Simulation summary

r²SCAN predicts that Tc5Si3 (space group Pbam, orthorhombic) has an E_form of -0.27 eV atom⁻¹.
r²SCAN+rVV10 predicts that MgGe2As2S2 (space group R-3m, rhombohedral) has an E_form of -0.60 eV atom⁻¹.
r²SCAN+rVV10 predicts that Pb2SnF6 (space group P2/c, monoclinic) has an E_form of -2.55 eV atom⁻¹.
r²SCAN gives Li3MgNpO6 (space group C2) an E_form of -2.56 eV atom⁻¹.
r²SCAN+rVV10 gives BaBiPoTe2 (space group P4/nmm, tetragonal) an E_form of -0.93 eV atom⁻¹.
HSE predicts that Mg3TeO6 (space group R3) has an E_form of -2.17 eV atom⁻¹.
r²SCAN+rVV10 gives LiBe2AlTe4 (space group I-4, tetragonal) an E_form of -0.61 eV atom⁻¹.
r²SCAN predicts that Zr5Sn3N (space group P63/mcm, hexagonal) has an E_form of -0.95 eV atom⁻¹.
rev-vdW-DF2 predicts that Nb5Mo4Pd (space group P4/mmm, tetragonal) has an E_form of -0.12 eV atom⁻¹.
r²SCAN+rVV10 gives KHf3Bi5 (space group P6/mmm, hexagonal) (spin-paired calculation) an E_form of -0.27 eV atom⁻¹.
GGA-PBE predicts that Tl3SbS3 (space group R3m, rhombohedral) has an E_form of -0.30 eV atom⁻¹.
r²SCAN predicts that Ba2ThSnO6 (space group R-3, rhombohedral) has an E_form of -3.06 eV atom⁻¹.
rev-vdW-DF2 predicts that NbMoS4 (space group Pm, monoclinic) has an E_form of -1.04 eV atom⁻¹.
r²SCAN gives Li2LuNi (space group Cmcm, orthorhombic) an E_form of -0.17 eV atom⁻¹.
r²SCAN+rVV10 predicts that In3AsTe2Br2 (space group P3m1) has an E_form of -0.58 eV atom⁻¹.
r²SCAN+rVV10 gives Ag2PtBr6 (space group I4/m) an E_form of -0.35 eV atom⁻¹. In the lab, Ag2PtBr6 (phase not stated) shows a formation enthalpy of -398 kJ/mol (single crystal, 298 K).